According to PET-MAD-S 1.6 (machine-learned potential), InSc₂Al₄N₇ (R3m) (+1% (0001) biaxial strain) has a mean atomic volume of 12 Å^3/atom.